- Mo4ZrHfO16 (C2), +1% biaxial strain in the (001) plane, other dimensions held: HSE06 hybrid DFT calculated E_g 4.28 eV
- HfTiNbSn (P4mm), -1.6% biaxial strain in the (001) plane: HSE06 hybrid DFT calculated E_g 0.00 eV